Calculations on AgNiTiS<sub>3</sub> (P2<sub>1</sub>/m) with DFT-HSE06 yield a calculated energy band gap of 1.05 eV.
Calculations on Mn<sub>2</sub>FeB<sub>2</sub> (Cmmm) with DFT-r2SCAN yield a local magnetic moment on Mn of 2.20 μB, a local magnetic moment on Fe of 2.57 μB and a local magnetic moment on B of -0.11 μB.
Calculations on Cu<sub>3</sub>Sn(PO<sub>4</sub>)<sub>4</sub> (Pm) with DFT-r2SCAN yield a linear pressure coefficient of E<sub>g</sub> of 20.3 meV/GPa, a calculated derivative of the band gap with respect to ln V of -0.78 eV and a bulk modulus −V(∂P/∂V) of 38.3 GPa.
With DFT-r2SCAN, we obtain for VWRh<sub>6</sub> (P4/mmm) a real part of the dielectric function at 633 nm of 2.7 and an absorptive part ε<sub>2</sub> of the complex permittivity for 633 nm light of 59.
Calculations on FePd<sub>6</sub>Au<sub>3</sub> (P2<sub>1</sub>/m) with DFT-r2SCAN yield a net magnetic moment μ of 0.48 Bohr magnetons per atom.
Calculations on Dy<sub>2</sub>W<sub>3</sub>O<sub>12</sub> (C2/c) with DFT-r2SCAN yield a mean net atomic charge of Dy from Bader analysis of 2.31 e, a mean net atomic charge of W from Bader analysis of 3.04 e and a mean net atomic charge of O from Bader analysis of -1.14 e.
With r²SCAN+rVV10, we obtain for ZnSb<sub>4</sub>(NH<sub>3</sub>)<sub>6</sub>S<sub>7</sub> (P-1) an in-plane m<sub>e</sub>* of 0.55 m_e, an electron DOS effective mass of 1.3 m_e, a N<sub>c</sub> at 300 K of 3.6e+19 per cm³, an energy difference between the first and second conduction bands of 0.10 eV, a m<sub>h</sub> of 6.0 m_e and an in-plane effective mass of holes of 4.8 m_e.
With DFT-r2SCAN, we obtain for Hf<sub>2</sub>PTe (P6<sub>3</sub>/mmc) a reflectivity at 450 nm of 35 %, a reflectivity at 550 nm of 38 %, a reflectivity at 633 nm of 47 % and a reflectivity at 650 nm of 49 %.